crystal	symmetry	case	method	remark	result
ZrPd₁₄In	P4/mmm, No. 123	neutral vacancy on the palladium sublattice (V_{Pd}) (site 1 of 5), 32-atom cell, μi = μi(pure element)	DFT (PBEsol)	-	formation energy 1.69 eV
Sc₅HfN₄	-	thin (100)-oriented layer, ≈13-Å-thick layer with the outermost Sc substituted by In, indices in the ordered crystal's lattice basis	DFT (r2SCAN)	-	electronic density of states near the Fermi level (within about 0.2 eV) 0.308 states/eV per atom
BeAg2SnS4	I-4	(100) surface, 5.6 Å film	DFT (r2SCAN)	-	surface energy per unit area 0.64 J m-2
Ca₂SiO₄	C2/c, No. 15	(001) slab, 8.9 Å thick layer	SG4	doubtful: it includes the strain energy of another functional's geometry	surface energy per unit area 0.66 J m-2
InAl₂PSb₂	P3m1, No. 156	(112̄0) slab, 8.5 Å thick layer	r2SCAN+SOC	doubtful: it includes the strain energy of another functional's geometry	surface energy per unit area 0.46 J m-2
ordered Hf₀.₅Ti₀.₅Al	P4/mmm, No. 123	zirconium incorporated on the hafnium sublattice (Zr_{Hf}), 1 out of 8	PET-OMat-S (machine-learned potential)	-	substitutional energy -0.17 eV
Pt5S4Se5Te	P3m1	neutral S-on-Se antisite (site 4 of 5), 45-atom cell	r2SCAN0	doubtful	computed widest gap in the density of states around EF 1.026 eV; computed energy gap between occupied and unoccupied states 1.026 eV
LaTiSb₂	P4/nmm, No. 129	-	PET-MAD-S 1.6 (machine-learned potential)	-	Voigt–Reuss–Hill shear modulus 32.35 GPa; modulus of elasticity (Hill average) 83.49 GPa; C11 97.66 GPa; C12 53.87 GPa; C13 46.32 GPa; C33 108.5 GPa
ReSeTe	-	sulfur incorporated on the selenium sublattice (S_{Se}) (site 1 of 2) in a sheet, 1 out of 12	r2SCAN+SOC	doubtful: it includes the strain energy of another functional's geometry	substitutional energy -0.38 eV
BiO₂	C2/c, No. 15	(110) slab, 10.7 Å thick layer	DFT (PBEsol)	-	workfunction 5.41 eV
HfSiC₂	Pmc2₁, No. 26	(010) slab, 12.4 Å thick layer	DFT (r2SCAN)	-	IP 3.64 eV
Ba2Au2SnAs	P-6m2	-	MACE-MPA-0 (machine-learned potential)	without LO-TO splitting	highest optical phonon frequency at Γ 141 1/cm
MgPb₃S₄	R3̄m, No. 166	(112̄0) slab, 4.0 Å thick layer	r2SCAN+rVV10+SOC	doubtful: it includes the strain energy of another functional's geometry	surface energy per unit area 0.30 J m-2
InBN2	I-42d	-	DFT (r2SCAN)	-	unit cell dimension a 4.512 Å; c lattice constant 7.578 Å
CaPdBN	P4/nmm, No. 129	-	PET-MAD-S 1.6 (machine-learned potential)	-	lowest q = 0 optical phonon frequency ν_opt (minus sign if imaginary) 114.7 1/cm
ScCo₆Ge₄Si₂	P6/mmm, No. 191	(101̄1) slab, 7.4 Å thick layer	hybrid DFT (HSE06)	-	electronic density of states near the Fermi level (within about 0.2 eV) 0.484 states/eV per atom
Y₂Se₃	C2/m, No. 12	neutral vacancy on the selenium sublattice (V_{Se}) (site 1 of 2), supercell size: 30 atoms	DFT (r2SCAN)	-	mean radial shift ⟨Δr⟩ of the defect's first neighbours (negative if inward) 0.126 Å; largest atomic shift in the host crystal 0.215 Å
PbGe₂Br₆	R3̄m, No. 166	neutral germanium interstitial (Geᵢ), supercell size: 36 atoms	r2SCAN+rVV10	-	largest atomic shift in the host crystal 1.384 Å
Sr5Sn3	Fmmm	Si substituting for Sn (8-fold site), 1 in 12	PBEsol+D3(BJ)	-	computed energy gap between occupied and unoccupied states 0.000 eV
Bi3Sb3O3AsS5	Cmm2	middle pair	r2SCAN+D3(BJ)	-	unit cell dimension a 5.525 Å; b-axis lattice constant 16.57 Å; c lattice constant 13.58 Å; shortest As···As pair distance d_min 5.423 Å
Zr2Sn	P63/mmc	(11-20) surface, 10.0 Å film	MS-B86bl	doubtful: it includes the strain energy of another functional's geometry	surface energy per unit area 1.39 J m-2
WO₂F₂	Cc, No. 9	2D form, 1-layer	r2SCAN+rVV10	-	cleavage energy 0.41 J m-2
β-CuCNS	P6₃mc, No. 186	calcium incorporated on the copper sublattice (Ca_{Cu}), 1 out of 8	DFT (r2SCAN)	doubtful	M_tot per cell 0.290 μB; highest spin moment of any atom 0.008 μB
Li₂S	P6₃/mmc, No. 194	(112̄0) slab, 5.8 Å thick layer	HSE06@PBE	-	IP 5.74 eV